DFT results

formula & space group & case & functional & net magnetic moment μ [μB/atom] \\
\hline
BaCuCrTe3 & P21/m & (010) surface, 10.5 Å film & r2SCAN & 0.50 \\